* a-InGaZnO4, O atom (bonded to 1 In, 1 Ga and 1 Zn; 3.53 Å from the defect) at an O vacancy holding one H (charge -1; as H on metal; the missing O was bonded to 1 In and 3 Zn; nearest metals In at 1.4 Å, Zn at 2.2 Å, Zn at 2.4 Å, Zn at 3.0 Å and In at 3.2 Å): DFT-r2SCAN (remark: such values missed their lab check; a learned potential made the glass; metals trap two of the electrons, and in HSE06 such forms are almost never as stable as charge +1; includes a lasting rearrangement of the glass) ¹⁷O NMR quadrupolar coupling parameter C_Q 4.00 MHz, quadrupolar asymmetry parameter ηQ 0.58